DFT results

ωB97X-D3(BJ) gives the post-reaction complex of the ligand exchange Co(CH2CHCH2)(CO)3 + SiH2Cl2 → CoH(CO)3 + SiHCl2CH2CHCH2 in the gas phase (in the singlet electronic state) a Co–C distance (bond broken in the reaction) of 2.06 Å, a Mayer bond order of the Co–C bond broken in the reaction of 1.21, a Si–H distance (bond broken in the reaction) of 4.60 Å, a Mayer bond order of the Si–H bond broken in the reaction of 0.00, a Co–H distance (bond formed in the reaction) of 1.47 Å and a Mayer bond index of the Co-H bond that the reaction creates of 0.76.
ωB97X-D3(BJ) predicts that the Co(CH2CHCH2)(CO)3 + AlH3 → CoH(CO)3 + AlH2(CH2CHCH2) ligand-exchange transition state in the gas phase (along the singlet reaction coordinate) has a Co-C distance (breaking bond) of 2.06 Å, a Co-C Mayer bond order (breaking bond) of 0.97, an Al-H distance (breaking bond) of 1.63 Å, an Al-H Mayer bond order (breaking bond) of 0.80, an incipient Co–H bond distance of 2.34 Å and a BO_Mayer(Co–H) of the forming bond of 0.10.
PBE0-D3(BJ) predicts that gaseous Co(CO)2(NO)(PH3) has a R(Co-C), central atom-ligand of 1.787 Å, a R(Co-N), central atom-ligand of 1.649 Å, a R(Co-P), central atom-ligand of 2.191 Å, an intrinsic atomic orbital partial charge on the central cobalt of 0.60 e and a QTAIM charge on the central Co of 0.59 e.
ωB97X-D3(BJ) gives the gas-phase reaction CoCp(CO)2 + Si(NH2)4 → Co(NH2)(CO)2 + Si(NH2)3(cyclo[CHCHCHCHCH]) (second reactant: a molecular model of an amino group; surface modeled: silicon nitride) a distance between the Co and C atoms of the reacting bond in the first reactant of 2.06 Å, a Mayer bond order in reactant 1 of the Co–C bond involved in the reaction of 2.08, a Hirshfeld partial charge on the Co atom of the first reactant of 0.00 e, a length of the silicon–nitrogen bond that reacts in the second reactant of 1.72 Å, a Mayer bond index for the Si-N bond that reacts in the second reactant of 1.18 and a q_Hirshfeld(Si) in reactant 2 of 0.46 e.